Calculated properties

La3Y3InGa2Ge3 [No. 5] / HSE06 hybrid DFT / volume: 26.3 Å³ per atom
InPd5As [No. 123] / GGA-PBEsol / volume: 15.8 Å³ per atom
ordered Sc0.75Al0.25N [No. 65], -1.5% biaxial strain in the (001) plane / PET-OMat-S (machine-learned potential) / volume: 10.6 Å³ per atom
ZrSc7Sb4 [No. 121] / SOGGA / volume: 22.3 Å³ per atom
Cd2BeS2Te [I-4m2] / DFT-LDA / volume: 22.6 Å³ per atom
Ba3Ta2O8 [No. 166] / GGA-PBEsol / volume: 17.1 Å³ per atom
Hf2ZrSe2Te4 [No. 156], -1.6% uniaxial strain along [11-20] / r²SCAN+D3(BJ) / volume: 28.7 Å³ per atom
Cd2SeTe [P3m1] / GGA-PBEsol / volume: 31.1 Å³ per atom